r2SCAN meta-GGA gives the (010) face of barium aluminum sulfide Ba2Al8S13 (Pm) a surface energy of 0.70 J/m².